Sr3P4 in Fdd2, +4.5% uniaxial strain along [001], other dimensions held
functional: PET-OMAD-S (machine-learned potential)
elastic strain energy: 12.20 meV atom⁻¹
applied uniaxial stress (σ > 0 for tension): 3.175 GPa

Ba3HfTi2O9 in Pmm2, no. 25, +1.6% biaxial strain in the (001) plane
functional: PBE
elastic strain energy: 6.140 meV atom⁻¹
avg. in-plane stress (+ = tension): 4.559 GPa

GeSc2Se2Te2 in I-4m2, no. 119, +1.6% biaxial strain in the (001) plane
functional: PBEsol
elastic strain energy: 5.832 meV atom⁻¹
avg. in-plane stress (+ = tension): 2.392 GPa

Al4PSb3 in Pmm2, +2% biaxial strain in the (001) plane
functional: PET-OMat-S (machine-learned potential)
elastic strain energy: 5.510 meV atom⁻¹
avg. in-plane stress (+ = tension): 1.583 GPa